Calculated properties

When HfZrNbTe₆ (space group P3m1, #156) is calculated with LDA (VWN), the calculated band gap is 0.00 eV.